{"formula": "S-substituted tetragonal MoSi₂(110) (one Mo site, 4.6 Å below the Mo/Si-terminated surface)", "case": "S does not stay on-site when relaxed", "xc": "BEEF-vdW on rescaled rev-vdW-DF2 geometries", "remark": "the same calculation in rev-vdW-DF2 missed its lab check on pure metals", "reaction energy for substituting S for Mo, consuming H₂S(g) and releasing H₂(g) and Mo(s) [eV]": 5.12}
{"formula": "substitutional Ag at a lattice site 3.4 Å below the ferromagnetic Ni(100) surface", "xc": "r2SCAN+rVV10 on rescaled rev-vdW-DF2 geometries", "remark": "the same calculation in rev-vdW-DF2 missed its lab check on pure metals", "reaction energy for substituting Ag for Ni, consuming solid Ag and forming ferromagnetic solid Ni [eV]": 1.25, "E_seg (vs. equivalent site 5.2 Å deep, negative when this site is preferred) [eV]": -0.03}
{"formula": "Y on Ru's site in amorphous Ru80P20", "case": "mean over sites", "xc": "PBEsol on r2SCAN geometries", "remark": "not checked against measurements; a learned potential made the glass", "energy of substitution with Y and Ru chemical potentials taken from the bulk elements [eV]": -0.54}
{"formula": "single scandium solute atom on a substitutional site 1.5 Å below the (100) surface of tungsten", "xc": "r2SCAN+rVV10 on rescaled rev-vdW-DF2 geometries", "remark": "the same calculation in rev-vdW-DF2 missed its lab check on pure metals", "energy to replace one tungsten atom with scandium using the elemental solids as reservoirs [eV]": 0.65, "E_seg (vs. equivalent site 4.6 Å deep, negative when this site is preferred) [eV]": -0.16}
{"formula": "In in place of one Si atom 1.6 Å below the Ni/Si-terminated NiSi(010) surface", "case": "axes b < a < c", "xc": "r2SCAN+rVV10 on rescaled rev-vdW-DF2 geometries", "remark": "the same calculation in rev-vdW-DF2 missed its lab check on pure metals; metastable, as a structure with a displaced host atom lies lower", "E_form(In_Si) with respect to InH₃(g) − 3/2 H₂(g) and solid Si [eV]": -0.56, "E_seg (vs. equivalent site 5.0 Å deep, negative when this site is preferred) [eV]": 0.08}
{"formula": "Li substituting for Ti in amorphous Ti₄₇N₃₃O₂₀", "case": "arithmetic mean over sites", "xc": "r2SCAN", "remark": "not checked against measurements; a learned potential made the glass", "energy of substitution with Li and Ti chemical potentials taken from the bulk elements [eV]": 1.08}
{"formula": "Zr substituting for W in amorphous W₄N", "case": "arithmetic mean over sites", "xc": "RPBE on r2SCAN geometries", "remark": "not checked against measurements; a learned potential made the glass", "energy of substitution with Zr and W chemical potentials taken from the bulk elements [eV]": -0.14}
{"formula": "S in place of one Ti atom in the top plane of the Si/Ti-terminated C54-TiSi2(131) surface", "case": "axes a < b < c, S relaxes off the site", "xc": "BEEF-vdW on rescaled rev-vdW-DF2 geometries", "remark": "the same calculation in rev-vdW-DF2 missed its lab check on pure metals; metastable, as the impurity lies lower away from the site", "reaction energy for substituting S for Ti, consuming H₂S(g) and releasing H₂(g) and Ti(s) [eV]": 0.59, "E_seg (vs. equivalent site 4.6 Å deep, negative when this site is preferred) [eV]": -3.16}
{"formula": "Re substituting for Ti in amorphous Ti₄₇N₃₃O₂₀", "case": "arithmetic mean over sites", "xc": "RPBE on r2SCAN geometries", "remark": "not checked against measurements; a learned potential made the glass", "energy of substitution with Re and Ti chemical potentials taken from the bulk elements [eV]": 3.51}
{"formula": "Cu in place of one Ti atom 0.4 Å below the Si/Ti-terminated TiSi(210) surface", "case": "axes b < c < a", "xc": "BEEF-vdW on rescaled rev-vdW-DF2 geometries", "remark": "the same calculation in rev-vdW-DF2 missed its lab check on pure metals", "energy to replace one titanium atom with copper using the elemental solids as reservoirs [eV]": 1.32, "E_seg (vs. equivalent site 5.1 Å deep, negative when this site is preferred) [eV]": -1.52}
{"formula": "Zr_Co in CoSi₂(110) (Co/Si-terminated, site depth 3.8 Å)", "case": "Zr does not stay on-site when relaxed", "xc": "BEEF-vdW on rescaled rev-vdW-DF2 geometries", "remark": "the same calculation in rev-vdW-DF2 missed its lab check on pure metals", "reaction energy for substituting Zr for Co, consuming solid Zr and forming ferromagnetic solid Co [eV]": 1.97}
{"formula": "Al in place of one Ta atom 0.9 Å below the N-terminated ε-TaN(10-11) surface", "xc": "BEEF-vdW on rescaled rev-vdW-DF2 geometries", "remark": "the same calculation in rev-vdW-DF2 missed its lab check on pure metals", "energy to replace one tantalum atom with aluminum using the elemental solids as reservoirs [eV]": 0.75, "E_seg (vs. equivalent site 3.3 Å deep, negative when this site is preferred) [eV]": -0.83}